compound; symmetry; case; method; result
orthorhombic Ta2W3N5; No. 38; +2% equibiaxial strain in (001); v2-sregTM; near-Fermi-level density of states (DOS, window half-width ≈ 0.2 eV) 0.432 states/eV per atom
Ag2Cu4Pt; Imm2; +3.6% uniaxial strain along [100]; PBEsol; "near-Fermi-level density of states (DOS, window half-width ≈ 0.2 eV) 0.309 states/eV per atom; E(ε) − E(0) 4.841 meV per atom; uniaxial stress σ (positive in tension) 2.491 GPa"